amorphous GaZnO_x (Ga/Zn = 1/5), O atom (bonded to 3 Zn; 3.47 Å from the defect) at interstitial H (charge +1; as a hydroxyl; nearest metals Zn at 2.4 Å, Zn at 2.5 Å, Zn at 2.6 Å, Zn at 2.8 Å and Zn at 2.8 Å); r²SCAN (remark: not checked against measurements; a learned potential made the glass; without the cell's charged background, about 0.2 eV higher per unit of positive charge; with the core hole its sign may differ); initial-state chemical shift of the O 1s binding energy from its mean in the defect-free film -0.28 eV; initial-state ΔBE(O 1s) vs. the same atom without the defect 0.02 eV
a parallel bilayer of WSi2N4 sliding from AbBcBbA BcCaCcB to AbBcBbA CaAbAaC stacking, sites lettered from the bottom, anions in capitals; rev-vdW-DF2 (remark: not checked against measurements; this method probably binds layers somewhat too strongly); layer-layer binding energy 23.34 meV/Å²; energy barrier for interlayer sliding 11.60 meV per unit cell; sliding energy barrier per unit area 1.583 meV/Å²
reaction Co(iPr-amd)2* → Co(CH3CH(CH2)NC(CH3)NCH(CH3)CH3)(iPr-amd)* + H* on Co/Si-terminated CoSi(100) precovered with 3.8 I per nm², 1.56 nm² cell, iPr-amd: N,N'-diisopropylacetamidinate; r²SCAN+rVV10//rev-vdW-DF2 (remark: the same calculation in rev-vdW-DF2 missed its lab check on clean surfaces' barriers; the energy of spin polarization is rev-vdW-DF2's; the barrier may be too high, as the path starts above the reactants' lowest state; the search may have missed a lower arrangement of the layer; the slab's lower magnetic state isn't used; may be off by tenths of an eV, from the treatment of spin; may be bound too weakly, as this method favours another spin); E$_{TS}$ − E$_{IS}$, with the adsorbed reactant as initial state 0.71 eV
step Mo((CH$_3$)$_3$CN)2(N(CH$_3$)$_2$)2* ⟶ Mo((CH$_3$)$_3$CN)2(N(CH$_3$)$_2$)* + N(CH$_3$)$_2$* over Mo(321) bearing 5.4 × 10¹⁴ CO cm⁻², 1.67 nm² surface supercell; RPBE//rev-vdW-DF2 (remark: the barrier may be far too high, as the path may not begin at the reactant's lowest pose); transition-state energy relative to the gas-phase reactant 2.44 eV; TS energy shift, covered minus clean surface, gas-referenced 2.62 eV
baddeleyite-type hafnium oxide, W at the Hf position adjacent to an O vacancy, charge +1, spin 1/2, on the O site with 4 Hf at a mean 2.20 Å, about C1 symmetry, nucleus: Hf with 6 O at 2.00 to 2.23 Å, 3.48 Å from the atom with the most spin; HSE06 (remark: hardly checked against measurements for such a metal; the isotropic part lacks core polarization); ¹⁷⁷Hf Fermi contact hyperfine interaction -11.9 MHz; ¹⁷⁷Hf anisotropic hyperfine parameter b (A∥ = a + 2b) -1.02 MHz
Ru in #194, Si-Cl pair (Si on Ru's site and Cl off-centre on a vacant Ru site), 96-site supercell, 3.70 Å apart, on lattice sites 4.27 Å apart, sharing 3 host neighbours, Cl beside 3 Ru; PBEsol on rescaled r²SCAN geometries (remark: the same calculation in r2SCAN missed its lab check on indium's pairs in Cu and Ag; may include binding to the vacancy beside Cl; the interaction reaches far, so further shells and periodic images may matter); E$_b$ (positive if bound) -0.130 eV
amorphous 3:1:2 indium-gallium-zinc oxide, O atom (bonded to 2 In and 2 Zn; 3.25 Å from the defect) at an O vacancy (charge 0; the missing O was bonded to 3 In and 1 Ga; nearest metals In at 1.5 Å, Ga at 1.8 Å, In at 2.3 Å, In at 2.4 Å and Zn at 3.0 Å); r²SCAN (remark: such values missed their lab check; a learned potential made the glass; it may ionize in a larger cell); nuclear quadrupole coupling constant C_Q of ¹⁷O 1.55 MHz; asymmetry η$_Q$ of the quadrupole coupling tensor 0.86
corundum (alumina), Ca at the Al position, charge 0, spin 1/2, about C1 symmetry, nucleus: Al with 6 O at 1.80 to 2.03 Å, 1.96 Å from the atom with the most spin; HSE06 (remark: the isotropic part lacks core polarization); isotropic hyperfine parameter a for ²⁷Al -14.5 MHz; ²⁷Al anisotropic hyperfine constant b (A∥ = a + 2b) -0.56 MHz